Crystal & System & Theory & Remark & Highest occupied level of the slab's upper half (relative to vacuum) [eV] & Lowest unoccupied level of the slab's upper half (relative to vacuum) [eV] \\
\hline
partially Br-substituted Ge(100)-(2×1):H (one H per dimer atom, 1.6 H nm⁻² exchanged for Br) & simulation cell with a 1.28 nm² cross-section parallel to the surface & HSE06//r²SCAN+rVV10 & r2SCAN+rVV10 missed its lab check on level shifts & -5.66 & -3.90 \\
initially bare rutile-phase GeO₂(110) with O replaced by Cl (2 Cl per O) at an areal density of 3.7 O nm⁻² & simulation cell with a 1.07 nm² cross-section parallel to the surface & HSE06//r²SCAN+rVV10 & sensitive to the slab's thickness & -8.29 & -4.81 \\
OH-covered m-ZrO₂(001) with 7.5 nm⁻² bridge-bonded OH, after one-for-one F-for-OH exchange of 1.9 OH nm⁻² & simulation cell with a 1.07 nm² cross-section parallel to the surface & r²SCAN+rVV10 & - & -7.41 & -3.00 \\
GaN(10-10), with one OH on each top Ga and one H on each top N, after replacing 2.0 OH per nm² by Cl & 0.99 nm² cell & HSE06//r²SCAN+rVV10 & - & -7.62 & -3.77 \\